Computed values

When the band of the O-H stretch of hydrogen-bonded OH bonded to Si (one mode per cell) at the reacting site before the step O-H* + Si(nPr)(OMe)3 → O-Si(nPr)(OMe)2* + MeOH on amorphous SiO2 with 4.1 OH per nm² (1.5 nm² cell) is calculated with r2SCAN+rVV10 (remark: not checked against measurements; one small patch, and a learned potential made the glass), the per-cell infrared absorption intensity for light polarized normal to the surface is 12 km/mol.

When interstitial Al in amorphous MgSiO3 (mean over cells' lowest sites) is calculated with r2SCAN (remark: not checked against measurements; a learned potential made the glass; charge or spin leaves the guest in some cells), the (1+/0) defect level above the top of the valence band is 4.05 eV.